First-principles data

crystal, space group, method, result
scheelite-type LiBiF4, -, r2SCAN+rVV10, self-trapped hole (STH) binding energy 1.06 eV; self-trapped hole level depth 2.60 eV; hole hopping activation energy Ea 0.34 eV
Al1 F2 H1, P-1, r2SCAN+rVV10, self-trapped hole (STH) binding energy 1.27 eV; self-trapped hole level depth 3.97 eV
ordered Ge0.25Si0.75O2, P3_221, r2SCAN meta-GGA, self-trapped hole (STH) binding energy 0.75 eV; self-trapped hole level depth 2.19 eV
rhombohedral YOF, R-3m, r2SCAN+rVV10, self-trapped hole (STH) binding energy 0.94 eV; self-trapped hole level depth 2.71 eV; hole hopping activation energy Ea 0.15 eV
O7 P2 Ra2, Pnma, r2SCAN meta-GGA, self-trapped hole (STH) binding energy 0.95 eV; self-trapped hole level depth 2.37 eV
K2 S1, Fm-3m, r2SCAN meta-GGA, self-trapped hole (STH) binding energy 0.38 eV; self-trapped hole level depth 0.92 eV
Zr(HPO3)2, P-3, r2SCAN+rVV10, self-trapped hole (STH) binding energy 0.61 eV; self-trapped hole level depth 1.90 eV
Br6 Na3 Sc1, R-3, r2SCAN+rVV10, self-trapped hole (STH) binding energy 0.96 eV; self-trapped hole level depth 2.42 eV